With DD-RSH-CAM with spin-orbit coupling, we obtain for BaAgSF (P4/nmm, tetragonal) a computed excess of the least direct gap over the band gap by DD-RSH-CAM of 0.00 eV.
Calculations on a (100)-oriented Ta2O5 surface (Pmmn, orthorhombic) with r2SCAN yield a surface energy of 0.91 J/m².
With r2SCAN, we obtain for FeCoPt2 (I4/mmm, tetragonal) a volume of 13.7 Å³ per atom.
Calculations on TlAg6Sc5(SeO4)12 (C2/m, monoclinic) with r2SCAN yield a net magnetic moment of 0.00 μB per atom.
With r2SCAN, we obtain for inverse Heusler Fe2CoSi a density of 7.67 g/cm³, an energy above competing phases of 13 meV/atom, a cohesive energy of 4.99 eV/atom and a states at Fermi level of 0.55 per eV per atom.
Calculations on BaLa5AlO2Te (P4/mmm) with r²SCAN+rVV10 yield a formation energy of -1.63 eV per atom.
Calculations on Ni3GaSn2 (P6/mmm) with r2SCAN yield a net magnetic moment of 0.00 μB per atom.
Calculations on the H interstitial in Li2Cd29Sn2Te32 (P-4m2, tetragonal) with the study of a defect (r²SCAN, against HSE06's band edges, with one trapped carrier's self-interaction removed) yield a defect's formation energy in mid-gap, under the growth that favours it of 1.34 eV.
Calculations on a neutral Mg vacancy defect in Li2MgSe2 (P4_2/nmc, tetragonal) with r²SCAN+rVV10 yield a change of the net moment by a vacancy of 0.00 μB.
With r2SCAN, we obtain for Ir2TaGa (P4/mmm, tetragonal) a density of 17.45 g/cm³, an energy above competing phases of 195 meV/atom, a cohesive energy of 6.72 eV/atom and a states at Fermi level of 0.55 per eV per atom.
Calculations on Sc6B8NCl (R3m) with r2SCAN yield a net magnetic moment of 0.00 μB per atom.
Calculations on the (001) surface of BaAc2O4 (Pnma) with RPBE yield an adsorption energy of C by RPBE of 4.64 eV.
With r2SCAN, we obtain for Ba2LaIn4B4N4 (P-6m2, hexagonal) a density of 5.10 g/cm³, an energy above competing phases of 110 meV/atom, a cohesive energy of 5.07 eV/atom and a states at Fermi level of 0.40 per eV per atom.
With r²SCAN+rVV10, we obtain for KIn(CO3)(OH)2 (Cmcm, orthorhombic) a volume of 12.3 Å³ per atom.
With r²SCAN+rVV10, we obtain for CuAu-ordered In0.5Ga0.5Sb a computed band gap of 0.09 eV. In experiments on In0.5Ga0.5Sb (alloy, F-43m), the band gap is 0.43 eV.
With BEEF-vdW, we obtain for half-Heusler TaIrGe a net magnetic moment of 0.00 μB per atom.
With r2SCAN, we obtain for a (211)-oriented IrCd4 surface (Im-3m, cubic) a work function of 3.96 eV.
Calculations on ThMgAl44Si14 (P4/m, tetragonal) with r2SCAN yield a net magnetic moment of 0.00 μB per atom.
With r2SCAN, we obtain for La4Ni3Au (Pmm2, orthorhombic) a net magnetic moment of 0.00 μB per atom.
Calculations on Sr3Sc2Si3O12 (Ia-3d) with r2SCAN yield a shear modulus of 79 GPa and a Young's modulus of 200 GPa.
Calculations on NaBaSb (P-62m, hexagonal) with HSE06 yield a computed band gap of 1.37 eV.
With r2SCAN, we obtain for LiCaP (Pnma) a formation energy of -1.20 eV per atom.
Calculations on a (001)-oriented ZrTiGeSi3 surface (Pmma, orthorhombic) with r2SCAN (remark: on (001), next to Ge and Zr) yield a barrier to splitting gaseous H2 in r2SCAN of 0.84 eV and a transition-state energy for splitting H2 in r2SCAN of 0.84 eV.
With HSE06, we obtain for Ru4Ge3Si (R3) a computed least direct gap of 0.73 eV, a computed band gap with spin-orbit coupling of 0.53 eV, a density of 9.81 g/cm³ and an energy above competing phases of 10 meV/atom.